Simulation summary

We ran r2SCAN on SrPd₄Bi₂ [P4₂/mnm] and found that its field gradient Vzz (Sr) is 1.53 ×10²¹ V/m², its field gradient's asymmetry (Sr) is 0.91, its quadrupole coupling size (Sr) is 11.3 MHz, its highest NQR line (Sr) is 1.74 MHz, its field gradient Vzz (Pd) is -1.95 ×10²¹ V/m² and its field gradient's asymmetry (Pd) is 0.31.